When OCFO(ads) → CFO(ads) + O(ads) on the Ir(100) surface is calculated with optB88-vdW//rev-vdW-DF2 (remark: the same calculation in rev-vdW-DF2 missed its lab check), the activation barrier relative to the adsorbed reactant is 0.71 eV.

When a surface Ti atom (bonded to 5 N, and to O of the adsorbate; level with the adsorbate-free surface's top heavy atom) beside intact adsorbed WOCl4 on bare TiN(100) surface (coverage 0.86 per nm²) is calculated with r2SCAN ΔSCF on r2SCAN+rVV10 geometries (remark: its lab check passed, but had no case like this; its calibration, in a metal, may not carry over), the EB(Ti 2p3/2) (EF = 0, calibrated to one experimental line) is 455.00 eV.

We ran r2SCAN meta-GGA on B1-phase Zn0.67Mg0.33O with Ca occupying 16.7% of cation sites (stress-free, one quasi-random Zn24Mg16Ca8O48 cell) (remark: the same calculation in r2SCAN+rVV10 missed its lab check) and found that its relative energy (wurtzite phase = 0) is 4.6 meV per formula unit.

When the gas-phase protolysis TiCpCl3 + HCOOH → Ti(HCOO)Cl3 + CpH is calculated with transition-state theory with Eckart tunneling on ωB97M-V//ωB97X-D3(BJ) (remark: this method missed its lab check on rates), the log10 of the fraction of collisions leading to reaction at 100 °C (high-pressure limit) is -24.9, the log10 of the fraction of collisions leading to reaction at 200 °C (high-pressure limit) is -21.1, the log10 of the fraction of collisions leading to reaction at 300 °C (high-pressure limit) is -18.5 and the log10 of the fraction of collisions leading to reaction at 400 °C (high-pressure limit) is -16.7.

We ran optB88-vdW//rev-vdW-DF2 on the CH3CH(CH2)CH3 detachment step on Al–Rh-terminated RhAl(110) (AlCp(CH3CH(CH2)CH3)2* → AlCp(CH3CH(CH2)CH3)* + CH3CH(CH2)CH3*) (remark: the same calculation in rev-vdW-DF2 missed its lab check; an adsorbate's ring lies on the surface, and has nearly left its metal) and found that its activation barrier relative to the adsorbed reactant is 0.54 eV.

We ran RPBE on r2SCAN geometries on Cr diffusion via vacancies in AlTi2C (space group P6_3/mmc, hexagonal) (on Al's site, paired with a vacancy of Al) (remark: not checked against measurements; activation energies built on it missed their lab check) and found that its barrier to migration parallel to the (001) plane is 0.77 eV and its highest transition-state energy among the impurity hops, referenced to the ground-state impurity–vacancy complex is 0.56 eV.

We ran r2SCAN meta-GGA on ZnO (space group P63mc) (wurtzite structure, under a constant hydrostatic pressure of 8 GPa, in tension along [0001], other stresses relaxed, stress and strain counted from the hydrostatic state) and found that its min. phonon freq. (22.5% tensile strain, small-supercell q-points, excl. Γ acoustic modes, imaginary if < 0) is 2.06 THz.

We ran LAK on r2SCAN geometries on an O atom (bonded to 1 In and 3 Zn; 3.33 Å from the defect) at interstitial H (charge -1; as a hydroxyl; nearest metals In at 2.6 Å, Zn at 2.7 Å, In at 2.7 Å, Zn at 2.9 Å and Zn at 2.9 Å) in In-Zn-O in the amorphous phase (In:Zn at. ratio 1:3) (remark: such values missed their lab check; a learned potential made the glass; it may ionize in a larger cell; metals trap two of the electrons, and in HSE06 such forms are almost never as stable as charge +1; includes a lasting rearrangement of the glass; the sign means little, as η is near 1) and found that its nuclear quadrupole coupling constant C_Q of ¹⁷O is 2.19 MHz.

We ran PBEsol on HSE06 geometries on N on the As site paired with Ga on the As site in GaAs (charge +1, spin 1/2, about C1 symmetry, nucleus: As with 4 Ga at 2.44 to 2.46 Å, 4.06 Å from the atom with the most spin) (remark: the isotropic part lacks core polarization; in a test radical the isotropic part was over 25% off the all-electron value) and found that its isotropic hyperfine coupling to arsenic-75 is 20.2 MHz and its ⁷⁵As dipolar hyperfine coupling A_dip (A∥ = A_iso + 2A_dip) is 12.2 MHz.

We ran HSE06 on r2SCAN geometries on an O atom (bonded to 3 In and 1 Zn; 3.54 Å from the defect) at interstitial H (charge +1; as a hydroxyl; nearest metals Zn at 2.4 Å, In at 2.5 Å, In at 2.6 Å, In at 2.7 Å and In at 3.0 Å) in amorphous mixed oxide of indium, gallium and zinc in the atomic proportions 5:1:6 (remark: such values missed their lab check; a learned potential made the glass; the structure isn't a minimum in HSE06) and found that its nuclear quadrupole coupling constant C_Q of ¹⁷O is 3.37 MHz.

When solid Os(cod)(C7H7F) (C7H7F has SMILES Cc1ccc(F)cc1) (molecular crystal, space group P21/c, 4 formula units per primitive cell, hypothetical packing copied from the Ru analogue, an ordered model of a disordered crystal) is calculated with rev-vdW-DF2 (remark: this method missed its lab check on differences between like compounds; melting and decomposition are ignored; this method overstates metal-organics' vapor pressures, on average over tenfold; this functional's sublimation energies depend on the pseudopotentials), the decimal logarithm of the saturated vapour pressure in Pa at 25 °C is -2.5, the decimal logarithm of the saturated vapour pressure in Pa at 75 °C is 0.2, the decimal logarithm of the saturated vapour pressure in Pa at 125 °C is 2.2, the decimal logarithm of the saturated vapour pressure in Pa at 175 °C is 3.7 and the T_subl at p_sat = 1 Torr is 397 K.

We ran harmonic transition-state theory on rev-vdW-DF2 on the dissociation step *Mo(C6H6)2 → *Mo(C6H6) + *C6H6 on the (321) facet of Mo (remark: this method missed its lab check on barriers; an adsorbate's ring lies on the surface, and has nearly left its metal; close to its periodic image, so may depend on the cell's size; the barrier may be too low, as DFT didn't follow the whole path; DFT didn't follow the whole path; an earlier saddle may be higher) and found that its log10(k1/s⁻¹), forward step, T = 200 °C is 11.2, its log10(k1/s⁻¹), forward step, T = 300 °C is 11.5, its log10(k1/s⁻¹), forward step, T = 400 °C is 11.7 and its log10 of the site-normalized backward rate constant in s⁻¹ at unit coverages, 300 °C is 5.5.

When an Al atom (in C4H10AlO; bonded to O and C, and to 2 O of the surface) of the adsorbed product of the step O-AlEt2* + H2O2 → O-AlEt(OEt)* + H2O (earlier: AlEt3 monomer binds at O-H and loses Et as C2H6) on hydroxylated (0001) surface of α-Al2O3 with a bridging OH density of 15.3 nm⁻² (coverage 0.73 per nm²) is calculated with PBEsol ΔSCF on r2SCAN+rVV10 geometries (remark: its lab check passed, but had no case like this; the product may have lower forms), the aluminum 2p3/2 core-electron binding energy shift (ΔCEBE) from the same level in the substrate is -0.01 eV.

We ran r2SCAN meta-GGA on interstitial O at the Lomer edge dislocation in C (space group Fd-3m) (Burgers vector 1/2⟨110⟩, line along ⟨110⟩, glide plane (001), core structure: 5/7 ring, one defect per 10.1 Å of line) (remark: this method missed its lab check in Si; the crystal between the cell's cores is strongly sheared) and found that its defect–dislocation binding energy for q = 0, positive for attraction is 7.87 eV.

When a C atom (in CH5GaN; bonded to 3 H and Ga) of the adsorbed product of the step N-GaMe2* + NH3 → N-GaMe(NH2)* + CH4 (earlier: GaMe3 binds at N-H and loses Me as CH4) on GaN(10-10) with 1 ML of NH2 on Ga and 1 ML of H on N (1 ML = one per top-layer atom of that element) (coverage 1.01 per nm²) is calculated with PBEsol ΔSCF on r2SCAN+rVV10 geometries (remark: not checked against measurements; the product may have lower forms), the C 1s BE shift relative to C coordinated to 3 H and one Ga in trimethylgallium (TMG) vapor is -1.48 eV.

We ran optB88-vdW//rev-vdW-DF2 on C2H6 on the (001) face of Al/Cu-terminated η2-CuAl in the b < c < a setting (remark: the same calculation in rev-vdW-DF2 missed its lab check) and found that its adsorption energy (negative values indicate binding) is -0.28 eV and its formation energy w.r.t. CH4(g) + H2(g) is 0.44 eV.

When intergranular diffusion of C along the Σ5 (210)[001] symmetrical tilt boundary in fcc Au is calculated with DFT (PBEsol) (remark: the same calculation in r2SCAN missed its lab check), the relative energy of substitutional C, referenced to the most stable C state there is 0.08 eV and the E(C_i) − E(most stable C state there) is 0.00 eV.

When F at a vacancy of Ni near Ni on Al's site in Al3Ni2 (space group P-3m1, trigonal) (replacing one 1a Al atom) is calculated with LAK + defect scattering theory (remark: not checked against measurements), the Δρ0,avg/c in the dilute limit is 40.9 μΩ cm per at.%.

When Nb on the Sn site paired with Al on the Sn site in tetragonal rutile SnO2 (in its lowest form at each charge) is calculated with r2SCAN meta-GGA (remark: not checked against measurements), the minimum principal component of the elastic dipole tensor for q = 0 (positive = expansive) is -18.2 eV, the middle principal value of the elastic dipole tensor Pij at q = 0 (positive = expands the crystal) is -13.5 eV and the maximum eigenvalue of the elastic dipole tensor Pij for q = 0 (positive = expansive) is -9.3 eV.

When an O atom (bonded to 2 In and 1 Ga; 2.86 Å from the defect) at interstitial H (charge +1; as a hydroxyl; nearest metals Ga at 2.2 Å, Ga at 2.5 Å, In at 2.7 Å, In at 2.8 Å and Ga at 2.8 Å) in In-Ga-O in the amorphous phase (In:Ga at. ratio 2:1) is calculated with LAK on r2SCAN geometries (remark: such values missed their lab check; a learned potential made the glass), the nuclear quadrupole coupling constant C_Q of ¹⁷O is 3.35 MHz.

When an MFM capacitor at 0 V (ferroelectric: Pca21 Hf0.5Zr0.5O2 (111), both electrodes: Ir (111)) (6 cation planes thick, ordered alloy, fcc Ir strained to fit the film, abrupt single-domain model, polarization counted from cubic fluorite, polarized from bottom to top, with one O vacancy just above cation plane 1 from the bottom (by its place in the cubic fluorite), on a site that is threefold in the bulk, one per 45 Å², neutral cell, planes counted from the interface that the polarization points away from) is calculated with r2SCAN+rVV10 (remark: not checked against measurements), the DOS(EF) of cation plane 1 is 0.067 per eV per cation, the DOS(EF) of cation plane 2 is 0.0033 per eV per cation, the DOS(EF) of cation plane 3 is 0.00018 per eV per cation, the DOS(EF) of cation plane 4 is 0.00019 per eV per cation, the DOS(EF) of cation plane 5 is 0.0035 per eV per cation and the DOS(EF) of cation plane 6 is 0.064 per eV per cation.

When the etch step (*GeH)(*Si)2Si(OH) + H2O(g) + H2O(g) → (*Si)2Si(OH)2 + *GeH2 + H2O(g) (H2O breaking the Si-Ge dimer bond, with a second H2O as the proton's relay) on (2×1)-reconstructed Si0.5Ge0.5(100) surface with each dimer atom terminated by one hydrogen atom (at the Si that starts bonded to O at 1.66, Si at 2.35, Si at 2.36 and Ge at 2.47 Å, whose 2.47 Å bond breaks, 1.22 nm² cell) is calculated with r2SCAN+rVV10 (remark: one random arrangement of the alloy), the zero-point vibrational energy (ZPVE) correction to the coadsorption energy of the two unreacted molecules is 0.19 eV and the change in zero-point energy from isolated reactants to isolated products is 0.00 eV.

We ran DD-PBE0 on H interstitial in amorphous In-Sc-O (In:Sc = 5:1) (mean over sites) (remark: a learned potential made the glass; not checked against measurements; some of its traps are shallow in r2SCAN, and may ionise in a larger cell) and found that its hydride-to-hydroxyl conversion energy at charge -1 with two electrons trapped beside the OH is -0.40 eV.

When the reaction Hf(OiPr)3* + Cl* → Hf vacancy + HfCl(OiPr)3(g) at a top Hf atom (originally bonded to 4 O and 3 Cl) on chlorinated monoclinic HfO2(-111), with 9.2 Cl per nm² (1.31 nm² cell) is calculated with rev-vdW-DF2//r2SCAN+rVV10 (remark: not checked against measurements; includes the strain of a crowded layer; may include a rearrangement of the surface), the energy required for desorption of the etch product is 2.02 eV.